Calculations on BaMg2BiSb in P3m1 with a search for surface states (r2SCAN) yield a calculated surface band gap of 1.12 eV.